| formula | space group | system | method | remark | result |
|---|---|---|---|---|---|
| hexagonal barium bismuth antimonide (Ba10Bi3Sb3) | P-62m, #189 | - | r2SCAN+rVV10 | - | electron band mass 0.65 m_0 |
| rhombohedral iron zinc germanide (Fe3ZnGe) | R-3m, #166 | - | r2SCAN+SOC | - | magnetocrystalline anisotropy coefficient -1.09 MJ/m³; magnetocrystalline anisotropy energy -0.16 meV per magnetic atom |
| La6Ir2AuTe3 | C2/m | 193Ir Mössbauer spectrum | r2SCAN+rVV10 | - | Ir Mössbauer ΔE_Q -1.07 mm/s; electric field gradient (EFG) V_zz at iridium nuclei -6.70 ×10²¹ V/m²; Ir-site field-gradient asymmetry parameter 0.45 |
| tetragonal Pd-Cu-Au compound PdCuAu | I4mm, #107 | 197Au nuclear gamma resonance (NGR) spectrum | r2SCAN | - | Au Mössbauer ΔE_Q -0.07 mm/s; electric field gradient (EFG) V_zz at gold nuclei -0.70 ×10²¹ V/m²; Au-site field-gradient asymmetry parameter 0.00 |
| tetragonal Ba-La compound BaLa | P4/nmm, #129 | - | r2SCAN | - | Ba-site field-gradient asymmetry parameter 0.00; La-site field-gradient asymmetry parameter 0.00 |
| rhombohedral Ge3As2Te6 | R3m, #160 | hole carriers | r2SCAN+SOC | The undoped crystal's own electrons and holes change the coefficient by 10 μV/K or more up to 10²⁰ per cm³ at 300 K, up to 10²⁰ at 600 K and up to 10²⁰ at 900 K, and the second set's often at heavier doping and lower temperature too. Those values hang on the overlap, and on giving electrons and holes the same relaxation time. r2SCAN can close a real gap. HSE06 gives these bands no gap | thermopower S with 1e+21 carriers/cm³ at 900 K 51 uV/K |
| CaBiO2Cl | P21/m | - | r2SCAN | - | polaron effective mass m_p* (holes) 5.4 m_0 |
| tetragonal indium iridium oxide (In2IrO6) | P42/mnm, #136 | - | r2SCAN | - | max. phononic bandgap width 15 cm⁻¹ |
| tetragonal La-Cu-Au-Ga compound La2Cu4AuGa3 | P-4m2, #115 | 197Au nuclear gamma resonance (NGR) spectrum | r2SCAN | - | Au Mössbauer ΔE_Q 2.33 mm/s; electric field gradient (EFG) V_zz at gold nuclei 21.9 ×10²¹ V/m²; Au-site field-gradient asymmetry parameter 0.00 |
| tetragonal LaFe2SiP | I4mm, #107 | - | r2SCAN+SOC | - | magnetocrystalline anisotropy coefficient 0.54 MJ/m³; magnetocrystalline anisotropy energy 0.14 meV per magnetic atom |
| La2Mg4IrAg | Amm2 | - | r2SCAN | - | electric field gradient (EFG) V_zz at iridium nuclei 30.4 ×10²¹ V/m²; Ir-site field-gradient asymmetry parameter 0.72; absolute value of the nuclear quadrupole coupling constant of iridium 600 MHz; position of the highest-frequency peak in the iridium NQR spectrum 325 MHz |
| InxAl1−xN (x = 0.1875)–GaN heterointerface on GaN(0001) | - | - | HSE06+SOC | this method failed a lab check: barrier for holes | valence-band edge of In0.1875Al0.8125N above that of GaN -0.379 eV |
| hexagonal Ta-Co-Ni compound TaCoNi4 | P6/mmm, #191 | - | r2SCAN+SOC | - | m_L(Co) with spins along the c direction 0.028 μB; Ta orbital magnetic moment (spin quantization axis along a) -0.007 μB |
| orthorhombic sodium nickel oxide (Na2NiO2) | Cmc21, #36 | - | r2SCAN and r2SCAN+U | signs depend on the cell's orientation | 33 component of the linear electro-optic tensor r -0.67 pm/V; 42 component of the linear electro-optic tensor r -0.18 pm/V |
| modderite (CoAs) | - | - | r2SCAN+SOC | - | magnetocrystalline anisotropy coefficient 0.031 MJ/m³; magnetocrystalline anisotropy energy 0.0051 meV per magnetic atom |
| tetragonal Sr-Ag-Au compound Sr5AgAu2 | I4/mcm, #140 | - | r2SCAN | - | number of interstitial electrons per formula unit 0.15 |